Computed values

Compound, Symmetry, Functional, Density [g/cm³], Mean distance to the nearest neighbour [Å], Lattice constant a [Å], Lattice constant b [Å], Lattice constant c [Å], Mean distance from the Y site to its 6 nearest neighbours [Å]
Y3TaN4, "Cmmm, orthorhombic", PBEsol, 8.081, 2.277, 6.681, 9.372, 3.306, 2.393